Simulation summary

HfOF₂ (amorphous), reaction Hf* + 4 F* + Ga(NMe2)3(g) → Hf vacancy + HfF3(NMe2)(g) + GaF(NMe2)2(g) at a top Hf atom (originally bonded to 6 F), A = 1.39 nm² per surface cell by RPBE//r²SCAN+rVV10 (remark: r2SCAN+rVV10 missed its lab check on which materials etch; one site of one small amorphous model) → overall reaction energy per atom removed 1.03 eV
c-BN, sulfur-vacancy pair (S_N–v_B), charge +1, spin 1/2, about Cs symmetry, nucleus: B with 4 N at 1.55 to 1.58 Å, 1.55 Å from the atom with the most spin, mean of 2 alike by HSE (remark: may be spin-contaminated; in a test radical the isotropic part was over 25% off the all-electron value) → isotropic ¹¹B hyperfine coupling a -16.4 MHz, axial ¹¹B hyperfine coupling b (A∥ = a + 2b) 2.77 MHz
amorphous oxide of In and Ga in the atomic ratio 1:5, In atom (bonded to 5 O; 3.88 Å from the defect) at an O vacancy holding two H (charge 0; as two H on metals; the missing O was bonded to 3 Ga; nearest metals Ga at 2.0 Å, Ga at 2.1 Å, Ga at 2.5 Å, Ga at 3.4 Å and In at 3.5 Å) by r²SCAN (remark: not checked against measurements; a learned potential made the glass; with the core hole its sign may differ) → initial-state In 1s binding-energy shift (relative to its element's mean in the defect-free film) 0.02 eV, initial-state In 1s binding-energy shift (relative to the same atom without the defect) -0.15 eV
amorphous oxide with a metal composition of In:Ga:Zn = 2:1:3, O atom (bonded to 1 In, 1 Ga and 1 Zn; 2.20 Å from the defect) at interstitial H (charge -1; as H on metal; nearest metals Zn at 1.6 Å, Zn at 1.7 Å, Ga at 2.5 Å, Zn at 2.5 Å and Ga at 3.0 Å) by HSE06 on r²SCAN geometries (remark: such values missed their lab check; a learned potential made the glass; usually not the lowest form at this charge) → quadrupole coupling C_Q of ¹⁷O 6.25 MHz
TiSi₂O₆ in the amorphous state, reaction Ti-O + NH3 → Ti-NH2 + H-O of one molecule with one Ti-O bond, breaking one 2.18 Å bond picked to give a low-energy product, where the target Ti has 6 bonds to O and the outgoing O has 3 to Ti, the breaking one meeting the others at 92° and 98° by transition-state theory on r²SCAN+rVV10 (remark: not checked against measurements; a learned potential made the glass; other bonds change too; may be several orders of magnitude too high; the search is unsure in glasses with a metal; includes the molecule's move from another atom, where it may react more easily; no tunnelling or back reaction) → log10 of the rate constant in s⁻¹ (once the molecule is beside the bond, 25 °C) -4.5
Si₂CN₄ [Aea2, orthorhombic], cadmium-for-silicon substitution by r²SCAN with HSE06 band edges + a polaron self-interaction correction (remark: such peaks were too low in GaN) → emission peak if radiative (electron capture at charge -1) 2.81 eV
HfZrO4 [Pc], Al on Zr's site next to W on Hf's site, polar orthorhombic phase, Hf and Zr in alternate (001) planes, charge -3, spin 1, about C1 symmetry, nucleus: Hf with 7 O at 2.07 to 2.22 Å, 3.31 Å from the atom with the most spin by r²SCAN on HSE06 geometries (remark: hardly checked against measurements for such a metal; the isotropic part lacks core polarization) → isotropic ¹⁷⁷Hf hyperfine coupling a 4.16 MHz, axial ¹⁷⁷Hf hyperfine coupling b (A∥ = a + 2b) 0.43 MHz
surface reaction SiCl₄* → SiCl₃* + Cl* on CoSi (100), Co/Si-terminated, carrying 1.9 Cp per nm² beforehand, lateral cell area: 1.56 nm² by r²SCAN+rVV10//rev-vdW-DF2 (remark: the same calculation in rev-vdW-DF2 missed its lab check on clean surfaces' barriers; any barrier to entering the layer is left out; DFT didn't follow the whole path; the slab's lower magnetic state isn't used) → energy of the transition state relative to the gas-phase reactant -0.35 eV